At the r2SCAN+rVV10 level, As4La3Sc (R3m) shows a density of 5.85 g/cm³, an energy above competing phases of 52 meV/atom, a cohesive energy of 5.37 eV/atom and a states at Fermi level of 0.05 per eV per atom.